DFT results

Ba2LuBiO6 (C2/m, #12), neutral O-site vacancy (V_{O}) (5-fold site), relative to the pure elements, supercell of 30 atoms / HSE06 (remark: doubtful: it includes the strain energy of another functional's geometry) / E_f 2.72 eV
SrPtZn (P4/nmm, #129), neutral Pt-site vacancy (V_{Pt}), relative to the pure elements, supercell of 24 atoms / r2SCAN+SOC / E_f 2.29 eV
Ta5Si3N (P63/mcm, #193), neutral Ta-site vacancy (V_{Ta}) (17-fold site), relative to the pure elements, supercell of 36 atoms / HSE06 (remark: doubtful: it includes the strain energy of another functional's geometry) / E_f 2.53 eV
Y5Si3 (I4/mcm, #140), neutral N interstitial (N_{i}), 32-atom simulation cell, Y-rich chemical potentials / PBEsol (remark: doubtful: it relaxed to a cell whose proportions differ from the given one's by over 8%) / E_f -2.81 eV
La6RhSn2 (P31m, #157), neutral La-site vacancy (V_{La}) (12-fold site), relative to the pure elements, supercell of 27 atoms / r2SCAN / E_f 1.03 eV
HfTa7C8 (P2/m, #10), neutral Ta-site vacancy (V_{Ta}) (site 2 of 5), relative to the pure elements, supercell of 32 atoms / HSE06 (remark: doubtful: it includes the strain energy of another functional's geometry) / E_f 4.58 eV
Nb2Mo3Si10 (Fmmm, #69), neutral antisite Mo on the Nb sublattice (Mo_{Nb}), relative to the pure elements, supercell of 45 atoms / HSE06 (remark: doubtful: it includes the strain energy of another functional's geometry) / E_f -0.06 eV
Ga6AlAsSb6 (R3m), neutral Al-on-Sb antisite (site 5 of 6), 42-atom cell, from the pure elements / PBEsol / E_f 1.55 eV